Calculated properties

Ba1 Sr1 Zn2 (R3m) / r²SCAN / second-order elastic constant C13: 9.32 GPa / second-order elastic constant C33: 17.84 GPa / second-order elastic constant C44: 3.39 GPa / Voigt-Reuss-Hill Poisson ratio ν_VRH: 0.330 / polycrystalline longitudinal sound velocity: 2.498 km/s / S-wave velocity of the polycrystalline material: 1.258 km/s
Ba1 Ge3 O4 (P-62c), on the lattice of BaSn3O4 / r²SCAN / second-order elastic constant C13: -0.14 GPa / second-order elastic constant C33: 113.3 GPa / second-order elastic constant C44: 30.80 GPa / Voigt-Reuss-Hill Poisson ratio ν_VRH: 0.131
Al5 Ga1 In1 N7 (R3m) / r²SCAN / second-order elastic constant C13: 85.32 GPa / second-order elastic constant C33: 436.4 GPa / second-order elastic constant C44: 89.30 GPa / Voigt-Reuss-Hill Poisson ratio ν_VRH: 0.263 / calculated Vickers hardness (empirical relation): 16.51 GPa / polycrystalline longitudinal sound velocity: 8.793 km/s
Ag3 Cs2 Fr1 Sb2 (R-3m) / r²SCAN / second-order elastic constant C13: 13.02 GPa / second-order elastic constant C33: 33.03 GPa / second-order elastic constant C44: 9.50 GPa / Voigt-Reuss-Hill Poisson ratio ν_VRH: 0.320 / polycrystalline longitudinal sound velocity: 2.191 km/s / S-wave velocity of the polycrystalline material: 1.126 km/s
Al1 Fe3 U2 (P63/mmc) / GGA-PBEsol (remark: doubtful) / second-order elastic constant C13: 109.9 GPa / second-order elastic constant C33: 263.8 GPa / second-order elastic constant C44: 13.30 GPa / max. atomic spin moment ms: 0.960 μ_B / Voigt-Reuss-Hill Poisson ratio ν_VRH: 0.440 / polycrystalline longitudinal sound velocity: 3.865 km/s
Al1 Na1 Se2 (P-3m1) / r²SCAN / second-order elastic constant C13: 18.81 GPa / second-order elastic constant C33: 93.70 GPa / second-order elastic constant C44: 24.95 GPa / Voigt-Reuss-Hill Poisson ratio ν_VRH: 0.244 / polycrystalline longitudinal sound velocity: 4.844 km/s / S-wave velocity of the polycrystalline material: 2.820 km/s
NbMoCo8Al2 (P3m1) / GGA-PBEsol / second-order elastic constant C13: 149.3 GPa / second-order elastic constant C33: 398.9 GPa / second-order elastic constant C44: 63.19 GPa / max. atomic spin moment ms: 0.703 μ_B / Voigt-Reuss-Hill Poisson ratio ν_VRH: 0.327 / polycrystalline longitudinal sound velocity: 6.538 km/s
Co1 Pd1 Ti4 (P4/mmm) / r²SCAN / second-order elastic constant C13: 125.8 GPa / second-order elastic constant C33: 178.3 GPa / second-order elastic constant C44: 88.64 GPa / max. atomic spin moment ms: 1.219 μ_B / Voigt-Reuss-Hill Poisson ratio ν_VRH: 0.305 / polycrystalline longitudinal sound velocity: 5.995 km/s
Cr2 Hf1 Ru2 Ti2 Zr1 (P-4m2) / r²SCAN (remark: doubtful) / second-order elastic constant C13: 96.83 GPa / second-order elastic constant C33: 264.0 GPa / second-order elastic constant C44: 70.34 GPa / max. atomic spin moment ms: 2.616 μ_B / Voigt-Reuss-Hill Poisson ratio ν_VRH: 0.288 / polycrystalline longitudinal sound velocity: 5.386 km/s
Fe3InCd2 (P4/mmm) / LDA / second-order elastic constant C13: 109.3 GPa / second-order elastic constant C33: 161.5 GPa / second-order elastic constant C44: 78.89 GPa / max. atomic spin moment ms: 2.457 μ_B / MAE (positive for easy axis): -0.049 meV/atom / magnetocrystalline anisotropy constant K (K > 0 for an easy axis): -0.530 MJ/m³
Hf1 Li4 S4 (I-42m) / GGA-PBEsol / second-order elastic constant C13: 18.02 GPa / second-order elastic constant C33: 30.22 GPa / second-order elastic constant C44: 10.98 GPa / Voigt-Reuss-Hill Poisson ratio ν_VRH: 0.282 / polycrystalline longitudinal sound velocity: 3.929 km/s / S-wave velocity of the polycrystalline material: 2.163 km/s
Ca1 H6 Mg1 Sr1 (P3m1) / N12 / second-order elastic constant C13: 26.18 GPa / second-order elastic constant C33: 100.4 GPa / second-order elastic constant C44: 43.00 GPa / Voigt-Reuss-Hill Poisson ratio ν_VRH: 0.171 / polycrystalline longitudinal sound velocity: 6.294 km/s / S-wave velocity of the polycrystalline material: 3.966 km/s
Au2 Mn1 (I4/mmm) / HISS / second-order elastic constant C13: 100.3 GPa / second-order elastic constant C33: 173.6 GPa / second-order elastic constant C44: 57.10 GPa / max. atomic spin moment ms: 4.527 μ_B / Voigt-Reuss-Hill Poisson ratio ν_VRH: 0.379 [observed: ordered moment 3 μB (CaC2 type, for Mn)]
Al1 Co4 Pt4 (I4/mmm) / r²SCAN / second-order elastic constant C13: 171.8 GPa / second-order elastic constant C33: 299.3 GPa / second-order elastic constant C44: 123.7 GPa / max. atomic spin moment ms: 2.047 μ_B / orbital moment of the most magnetic element: 0.059 μ_B / Voigt-Reuss-Hill Poisson ratio ν_VRH: 0.309
As3 Be4 Cs1 (P4/mmm) / r²SCAN / second-order elastic constant C13: 22.50 GPa / second-order elastic constant C33: 79.51 GPa / second-order elastic constant C44: 33.15 GPa / Voigt-Reuss-Hill Poisson ratio ν_VRH: 0.201 / polycrystalline longitudinal sound velocity: 4.799 km/s / S-wave velocity of the polycrystalline material: 2.937 km/s
Sn1 Te2 (R-3m) / vdW-DF-cx / second-order elastic constant C13: 35.24 GPa / second-order elastic constant C33: 77.97 GPa / second-order elastic constant C44: 5.39 GPa / Voigt-Reuss-Hill Poisson ratio ν_VRH: 0.408
Au1 Pd1 Sb2 (P-3m1), at 2 GPa / WC / second-order elastic constant C13: 82.62 GPa / second-order elastic constant C33: 185.3 GPa / second-order elastic constant C44: 28.27 GPa / Voigt-Reuss-Hill Poisson ratio ν_VRH: 0.415 / polycrystalline longitudinal sound velocity: 3.676 km/s / S-wave velocity of the polycrystalline material: 1.400 km/s
C2 Fe3 Ga1 (P63/mmc) / r²SCAN / second-order elastic constant C13: 139.5 GPa / second-order elastic constant C33: 321.2 GPa / second-order elastic constant C44: 76.83 GPa / max. atomic spin moment ms: 2.199 μ_B / Voigt-Reuss-Hill Poisson ratio ν_VRH: 0.358 / polycrystalline longitudinal sound velocity: 6.288 km/s
Co2 Ge1 Ni2 Si1 (P4mm), on the lattice of Pt2Ni2GeSi / GGA-PBEsol / second-order elastic constant C13: 70.13 GPa / second-order elastic constant C33: 203.8 GPa / second-order elastic constant C44: 34.11 GPa / max. atomic spin moment ms: 0.899 μ_B / Voigt-Reuss-Hill Poisson ratio ν_VRH: 0.324 / polycrystalline longitudinal sound velocity: 4.576 km/s
Co2 Mn1 Rh5 (I4/mmm) / GGA-PBEsol / second-order elastic constant C13: 178.4 GPa / second-order elastic constant C33: 356.6 GPa / second-order elastic constant C44: 189.3 GPa / max. atomic spin moment ms: 2.597 μ_B / Voigt-Reuss-Hill Poisson ratio ν_VRH: 0.253 / polycrystalline longitudinal sound velocity: 6.186 km/s
Al3SbO7 (R3m) / GGA-PBEsol / second-order elastic constant C13: 85.83 GPa / second-order elastic constant C33: 159.0 GPa / second-order elastic constant C44: 79.15 GPa / Voigt-Reuss-Hill Poisson ratio ν_VRH: 0.285 / polycrystalline longitudinal sound velocity: 7.217 km/s / S-wave velocity of the polycrystalline material: 3.955 km/s
Fe1 Pd9 Ti2 (P4/mmm) / GGA-PBEsol / second-order elastic constant C13: 165.9 GPa / second-order elastic constant C33: 279.7 GPa / second-order elastic constant C44: 123.5 GPa / max. atomic spin moment ms: 3.424 μ_B / Voigt-Reuss-Hill Poisson ratio ν_VRH: 0.305 / polycrystalline longitudinal sound velocity: 5.514 km/s
B1 Li1 Mg1 N2 (I-4m2) / HSE / second-order elastic constant C13: 67.14 GPa / second-order elastic constant C33: 184.1 GPa / second-order elastic constant C44: 12.96 GPa / Voigt-Reuss-Hill Poisson ratio ν_VRH: 0.355 / polycrystalline longitudinal sound velocity: 8.197 km/s / S-wave velocity of the polycrystalline material: 3.891 km/s
Ag2 Ni7 (P-62m), on the lattice of Ni7Cu2 / GGA-PBEsol / second-order elastic constant C13: 203.2 GPa / second-order elastic constant C33: 578.6 GPa / second-order elastic constant C44: 22.58 GPa / max. atomic spin moment ms: 0.715 μ_B / Voigt-Reuss-Hill Poisson ratio ν_VRH: 0.428 / polycrystalline longitudinal sound velocity: 5.977 km/s
As1 Br1 Sr2 (R-3m) / LDA / second-order elastic constant C13: 27.44 GPa / second-order elastic constant C33: 48.08 GPa / second-order elastic constant C44: 26.03 GPa / Voigt-Reuss-Hill Poisson ratio ν_VRH: 0.259 / polycrystalline longitudinal sound velocity: 3.861 km/s / S-wave velocity of the polycrystalline material: 2.202 km/s
C1 Fe2 Sn1 W1 (P4/mmm) / HSE / second-order elastic constant C13: 41.24 GPa / second-order elastic constant C33: 437.7 GPa / second-order elastic constant C44: 83.93 GPa / max. atomic spin moment ms: 2.601 μ_B / Voigt-Reuss-Hill Poisson ratio ν_VRH: 0.230 / polycrystalline longitudinal sound velocity: 5.286 km/s
Al1 Bi2 Sr1 (P4/mmm) / GGA-PBEsol / second-order elastic constant C13: 30.90 GPa / second-order elastic constant C33: 64.32 GPa / second-order elastic constant C44: 21.02 GPa / Voigt-Reuss-Hill Poisson ratio ν_VRH: 0.316 / polycrystalline longitudinal sound velocity: 2.995 km/s / S-wave velocity of the polycrystalline material: 1.555 km/s
Ba1 La2 Pt1 (R-3m) / HSE / second-order elastic constant C13: 6.17 GPa / second-order elastic constant C33: 20.21 GPa / second-order elastic constant C44: 3.75 GPa / Voigt-Reuss-Hill Poisson ratio ν_VRH: 0.340 / polycrystalline longitudinal sound velocity: 2.008 km/s / S-wave velocity of the polycrystalline material: 0.990 km/s
Mn1 P1 Pd1 (P-62m) / r²SCAN (remark: not the ground state) / second-order elastic constant C13: 81.31 GPa / second-order elastic constant C33: 177.0 GPa / second-order elastic constant C44: 28.80 GPa / max. atomic spin moment ms: 4.067 μ_B / Voigt-Reuss-Hill Poisson ratio ν_VRH: 0.357 / polycrystalline longitudinal sound velocity: 4.875 km/s
N1 O2 Pb1 Ta1 (P4/mmm) / GGA-PBEsol / second-order elastic constant C13: 115.4 GPa / second-order elastic constant C33: 400.6 GPa / second-order elastic constant C44: 95.56 GPa / Voigt-Reuss-Hill Poisson ratio ν_VRH: 0.276 / polycrystalline longitudinal sound velocity: 5.796 km/s / S-wave velocity of the polycrystalline material: 3.224 km/s
Li1 S2 Yb1 (R-3m) / GGA-PBEsol / second-order elastic constant C13: 25.66 GPa / second-order elastic constant C33: 83.54 GPa / second-order elastic constant C44: 26.94 GPa / Voigt-Reuss-Hill Poisson ratio ν_VRH: 0.232 / polycrystalline longitudinal sound velocity: 4.391 km/s / S-wave velocity of the polycrystalline material: 2.593 km/s
PtPdAgGa (P4mm) / r²SCAN / second-order elastic constant C13: 135.1 GPa / second-order elastic constant C33: 195.1 GPa / second-order elastic constant C44: 63.64 GPa / Voigt-Reuss-Hill Poisson ratio ν_VRH: 0.355 / polycrystalline longitudinal sound velocity: 4.177 km/s / S-wave velocity of the polycrystalline material: 1.982 km/s